r2SCAN meta-GGA run on Au2Al3Bi in #164 finished: shear modulus = 23 GPa, tensile modulus = 62 GPa
r2SCAN+rVV10 run on Hf2CO2 in P-3m1 finished: shear modulus = 129 GPa, tensile modulus = 330 GPa
DFT (PBEsol) run on delta′-dititanium nitride finished: shear modulus = 115 GPa, tensile modulus = 288 GPa
r2SCAN meta-GGA run on B2 HfRh finished: shear modulus = 25 GPa, tensile modulus = 72 GPa
r2SCAN meta-GGA run on NaLiLa4Co2O12 in #14 finished: shear modulus = 54 GPa, tensile modulus = 139 GPa
r2SCAN meta-GGA run on EuSn(BO3)2 in R-3 finished: shear modulus = 52 GPa, tensile modulus = 137 GPa
r2SCAN meta-GGA run on Ni3InSnS2 in #12 finished: shear modulus = 17 GPa, tensile modulus = 46 GPa
r2SCAN meta-GGA run on ScTi3Sn7SbO16 in #4 finished: shear modulus = 19 GPa, tensile modulus = 53 GPa